A (001) slab of vanadium dioxide(R) (5.7 Å thick) was studied in PBE+U, where its net magnetic moment μ equals 0.3 μ_B/atom.